Simulation summary

## S at the Σ5 (210)[001] symmetric tilt grain boundary in bcc W, one solute atom per 0.90 nm²
RPBE results
remark: the same calculation in r2SCAN missed its lab check
energy change on moving the solute from a substitutional site in bulk W to the most stable segregation site: -3.12 eV